We ran harmonic transition-state theory on RPBE//rev-vdW-DF2 on the reaction Ru(cymene)(chd)* + O* → Ru(cyclo[C(CH(CH2)(CH3))CHCHC(CH3)CHCH])(chd)* + OH* on Ru(10-15) precovered with 5.9 O per nm² (1.69 nm² cell, chd: 1,3-cyclohexadiene, cymene: p-cymene) (remark: the layer rearranges into a higher form than its reference, and a lower one may exist; an adsorbed state may be short-lived; it may split as it lands; the search may have missed a lower arrangement of the layer; may be too fast, as any rise to the separated fragments isn't counted) and found that its log10 of the forward rate constant in s⁻¹ (200 °C, per site at unit coverages) is -4.7, its log10 of the forward rate constant in s⁻¹ (300 °C, per site at unit coverages) is -1.8 and its log10 of the forward rate constant in s⁻¹ (400 °C, per site at unit coverages) is 0.3.
When cyclo[C(CHCH)CHCHCHCH]* + O* → cyclo[C(CCH)CHCHCHCH]* + OH* on Mo(110) is calculated with harmonic transition-state theory on optB88-vdW//rev-vdW-DF2 (remark: the same calculation in rev-vdW-DF2 missed its lab check on barriers), the log10 of the forward rate constant in s⁻¹ (200 °C, per site at unit coverages) is -5.4, the log10 of the forward rate constant in s⁻¹ (300 °C, per site at unit coverages) is -2.1, the log10 of the forward rate constant in s⁻¹ (400 °C, per site at unit coverages) is 0.2 and the log10 of the backward rate constant in s⁻¹ (300 °C, per site at unit coverages) is 4.5.
We ran harmonic transition-state theory on r2SCAN+rVV10//rev-vdW-DF2 on CCHCHCHCO(ads) → CHCHCHC(ads) + CO(ads) on Rh(211) (remark: the same calculation in rev-vdW-DF2 missed its lab check on barriers; the slab's lower magnetic state isn't used) and found that its log10 of the forward rate constant in s⁻¹ (200 °C) is 6.3, its log10 of the forward rate constant in s⁻¹ (300 °C) is 7.6, its log10 of the forward rate constant in s⁻¹ (400 °C) is 8.6 and its log10 of the backward rate constant in s⁻¹ (300 °C, per site at unit coverages) is 0.6.